DFT results

Formula & Space group & Functional & Result \\
\hline
BaSnF6 & Cmme & r²SCAN with spin–orbit coupling & valence spin splitting 0.00 meV; valence spin splitting coefficient α 0.00 eV Å; conduction spin splitting 0.00 meV; conduction spin splitting coefficient α 0.00 eV Å \\
BaSrAg2P2 & P-3m1 & r²SCAN with spin–orbit coupling & valence spin splitting 0.00 meV; valence spin splitting coefficient α 0.00 eV Å; conduction spin splitting 0.00 meV; conduction spin splitting coefficient α 0.00 eV Å \\
orthorhombic Ba$_{3}$PdAs$_{2}$ & Pnma, No. 62 & r²SCAN with spin–orbit coupling & valence spin splitting 0.00 meV; valence spin splitting coefficient α 0.00 eV Å; conduction spin splitting 0.00 meV; conduction spin splitting coefficient α 0.00 eV Å \\
orthorhombic barium uranate & Pbcm, No. 57 & r²SCAN with spin–orbit coupling & valence spin splitting 0.00 meV; valence spin splitting coefficient α 0.00 eV Å; conduction spin splitting 0.00 meV; conduction spin splitting coefficient α 0.00 eV Å \\
triclinic C$_{12}$H$_{22}$O$_{6}$Zn & P$\bar{1}$, No. 2 & r²SCAN with spin–orbit coupling & valence spin splitting 0.00 meV; valence spin splitting coefficient α 0.00 eV Å; conduction spin splitting 0.00 meV; conduction spin splitting coefficient α 0.00 eV Å \\
rhombohedral K$_{2}$Ba(CO$_{3}$)$_{2}$ & R$\bar{3}$m, No. 166 & r²SCAN with spin–orbit coupling & valence spin splitting 0.00 meV; valence spin splitting coefficient α 0.00 eV Å; conduction spin splitting 0.00 meV; conduction spin splitting coefficient α 0.00 eV Å \\
orthorhombic lanthanum tantalate & - & r²SCAN with spin–orbit coupling & valence spin splitting 12 meV; conduction spin splitting 52 meV; conduction spin splitting coefficient α 0.46 eV Å \\
triclinic C$_{14}$H$_{14}$O$_{3}$P$_{2}$S & P$\bar{1}$, No. 2 & r²SCAN with spin–orbit coupling & valence spin splitting 0.00 meV; valence spin splitting coefficient α 0.00 eV Å; conduction spin splitting 0.00 meV; conduction spin splitting coefficient α 0.00 eV Å \\
triclinic C$_{11}$H$_{11}$NO$_{3}$S & P$\bar{1}$, No. 2 & r²SCAN with spin–orbit coupling & valence spin splitting 0.00 meV; valence spin splitting coefficient α 0.00 eV Å; conduction spin splitting 0.00 meV; conduction spin splitting coefficient α 0.00 eV Å \\
RbScSnBr6 & P312 & r²SCAN with spin–orbit coupling & valence spin splitting 88 meV; conduction spin splitting 18 meV \\
cubic Cs$_{2}$TlAsF$_{6}$ & Fm$\bar{3}$m, No. 225 & r²SCAN with spin–orbit coupling & valence spin splitting 0.00 meV; valence spin splitting coefficient α 0.00 eV Å; conduction split off energy 0.78 eV; conduction spin splitting 0.00 meV; conduction spin splitting coefficient α 0.00 eV Å \\
BaPb2Ti2O7 & R32 & r²SCAN with spin–orbit coupling & valence spin splitting 0.00 meV; conduction spin splitting 48 meV \\
LiVRuSi & F-43m & r²SCAN with spin–orbit coupling & valence spin splitting 0.00 meV; conduction spin splitting 0.00 meV \\
monoclinic Sr$_{3}$In$_{2}$N$_{4}$ & C2/c, No. 15 & r²SCAN with spin–orbit coupling & valence spin splitting 0.00 meV; valence spin splitting coefficient α 0.00 eV Å; conduction spin splitting 0.00 meV; conduction spin splitting coefficient α 0.00 eV Å \\
AgHI2 & Pccm & r²SCAN with spin–orbit coupling & valence spin splitting 0.00 meV; valence spin splitting coefficient α 0.00 eV Å; conduction spin splitting 0.00 meV; conduction spin splitting coefficient α 0.00 eV Å \\
SrCa3N2I2 & P3m1 & r²SCAN with spin–orbit coupling & valence spin splitting 0.00 meV; conduction spin splitting 0.00 meV \\
trigonal Fr$_{3}$P$_{2}$Cl$_{9}$ & P$\bar{3}$m1, No. 164 & r²SCAN with spin–orbit coupling & valence spin splitting 0.00 meV; valence spin splitting coefficient α 0.00 eV Å; conduction spin splitting 0.00 meV; conduction spin splitting coefficient α 0.00 eV Å \\
GeSCl2 & Pnna & r²SCAN with spin–orbit coupling & valence spin splitting 0.00 meV; valence spin splitting coefficient α 0.00 eV Å; conduction spin splitting 0.00 meV; conduction spin splitting coefficient α 0.00 eV Å \\
hexagonal RbSr(CO$_{3}$)F & P$\bar{6}$m2, No. 187 & r²SCAN with spin–orbit coupling & valence spin splitting 0.00 meV; conduction spin splitting 0.00 meV \\
C12H14N2O2S2 & P-1 & r²SCAN with spin–orbit coupling & valence spin splitting 0.00 meV; valence spin splitting coefficient α 0.00 eV Å; conduction spin splitting 0.00 meV; conduction spin splitting coefficient α 0.00 eV Å \\
monoclinic BaAlSbS$_{4}$ & P2$_{1}$/m, No. 11 & r²SCAN with spin–orbit coupling & valence spin splitting 0.00 meV; valence spin splitting coefficient α 0.00 eV Å; conduction spin splitting 0.00 meV; conduction spin splitting coefficient α 0.00 eV Å \\
monoclinic Li$_{3}$ScBr$_{4}$Cl$_{2}$ & C2, No. 5 & r²SCAN with spin–orbit coupling & valence spin splitting 0.00 meV; valence spin splitting coefficient α 0.05 eV Å; conduction spin splitting 0.00 meV \\
orthorhombic BaPb$_{4}$S$_{5}$ & Immm, No. 71 & r²SCAN with spin–orbit coupling & valence spin splitting 0.00 meV; valence spin splitting coefficient α 0.00 eV Å; conduction spin splitting 0.00 meV; conduction spin splitting coefficient α 0.00 eV Å \\
hexagonal barium oxide & P6$_{3}$/mmc, No. 194 & r²SCAN with spin–orbit coupling & valence spin splitting 0.00 meV; valence spin splitting coefficient α 0.00 eV Å; conduction spin splitting 0.00 meV; conduction spin splitting coefficient α 0.00 eV Å \\